compound; space group; experiment; method; result
Cl6 Hf1 Te6; Pbcm; -; r2SCAN+rVV10 shifted to the HSE06 gap; "n (E ∥ a, λ = 589 nm) 3.05; index of refraction along b at a wavelength of 589 nm 2.92; c-axis refractive index at 589 nm 3.39"
F1 Li1 O6 Sr1 Ta2; Imma; -; r2SCAN shifted to the HSE06 gap; "n (E ∥ a, λ = 589 nm) 1.97; index of refraction along b at a wavelength of 589 nm 2.03; c-axis refractive index at 589 nm 2.00"
Br6 K1 Nb1 Rb1; P-31c; -; r2SCAN+rVV10 shifted to the HSE06 gap; "RI at 589 nm (polarization ⊥ c) 1.85; c-axis refractive index at 589 nm 1.84"
lead(II) selenide (PbSe); Cmcm; "PbSe (Fm-3m): refractive index 4.74 (at 10420 nm); PbSe (NaCl-type, Fm-3m): refractive index 4.54 (at 6000 nm)"; r2SCAN+rVV10 shifted to the HSE06 gap; "n (E ∥ a, λ = 589 nm) 5.12; index of refraction along b at a wavelength of 589 nm 4.54; c-axis refractive index at 589 nm 5.27"
B3AsO6; C2; -; r2SCAN shifted to the HSE06 gap; "index of refraction along b at a wavelength of 589 nm 1.67; RI at 589 nm (vibration direction 40° from a) 1.72; refractive index n for 589 nm light polarised at 25° to the c axis 1.87"
Cl3 La2 O4 Ta1; Pmmn; -; r2SCAN shifted to the HSE06 gap; "n (E ∥ a, λ = 589 nm) 2.04; index of refraction along b at a wavelength of 589 nm 1.98; c-axis refractive index at 589 nm 1.99"
Mn2 Mo3 O8; P6_3mc; -; r2SCAN+U shifted to the HSE06 gap; "RI at 589 nm (polarization ⊥ c) 3.01; c-axis refractive index at 589 nm 2.42"
La12Mn3Al4Se28; P1; -; r2SCAN+rVV10 shifted to the HSE06 gap; "RI at 589 nm (vibration direction 33° from a) 2.86; RI at 589 nm (vibration direction 57° from a) 2.91; refractive index n for 589 nm light polarised at 21° to the c axis 2.95"